## K2Hg3Sb (P-6m2, hexagonal)
r²SCAN results
magnetization M: 0.00 μ_B/atom

## BaAl4O7 (C2/c, monoclinic)
r²SCAN results
magnetization M: 0.00 μ_B/atom

## YBeBO4 (I-4, tetragonal)
r²SCAN results
magnetization M: 0.00 μ_B/atom

## SrBe3O4 (P-62c, hexagonal)
r²SCAN+rVV10 results
magnetization M: 0.00 μ_B/atom

## BiC2O3 (C2/m, monoclinic)
r²SCAN+rVV10 results
magnetization M: 0.00 μ_B/atom

## Ni2SbTe (P-6m2, hexagonal)
r²SCAN results
magnetization M: 0.00 μ_B/atom

## LiCoS2 (P-3m1, trigonal)
r²SCAN results
magnetization M: 0.00 μ_B/atom

## Sc3BC2 (P4/mmm, tetragonal)
r²SCAN results
magnetization M: 0.00 μ_B/atom

## BiBeHBO4(OH) (P1, triclinic)
r²SCAN+rVV10 results
magnetization M: 0.00 μ_B/atom

## TlTe (I4/mcm, tetragonal)
r²SCAN+rVV10 results
magnetization M: 0.00 μ_B/atom

## Cs2Se (Pnma)
HSE06+D3 results
magnetization M: 0.00 μ_B/atom

## zincblende CdSe (F-43m, cubic)
r²SCAN results
magnetization M: 0.00 μ_B/atom

## LuRh (Pm-3m, cubic)
r²SCAN+rVV10 results
magnetization M: 0.00 μ_B/atom

## TiTc3 (R-3m, rhombohedral)
r²SCAN results
magnetization M: 0.00 μ_B/atom

## SnSbSe2Cl (R3m, rhombohedral)
r²SCAN+rVV10 results
magnetization M: 0.00 μ_B/atom

## LaHgI5 (Pm, monoclinic)
r²SCAN+rVV10 results
magnetization M: 0.00 μ_B/atom

## CaAg2Si2 (I4/mmm)
PBE results
magnetization M: 0.00 μ_B/atom

## BaAg2 (Imma, orthorhombic)
PBEsol results
magnetization M: 0.00 μ_B/atom

## CaLuON (P4/mmm, tetragonal)
HSE06 results
magnetization M: 0.00 μ_B/atom

## Na2SbAsSe4 (P-1, triclinic)
r²SCAN+rVV10 results
magnetization M: 0.00 μ_B/atom

## Heusler LiPd2Ga
PBEsol results
magnetization M: 0.00 μ_B/atom

## Al2VO4(PO4) (P1, triclinic)
PBEsol results
magnetization M: 0.00 μ_B/atom

## Ra2CaBr6 (P-62m, hexagonal)
r²SCAN+rVV10 results
magnetization M: 0.00 μ_B/atom

## AsTeI (P3m1)
r²SCAN+rVV10 results
magnetization M: 0.00 μ_B/atom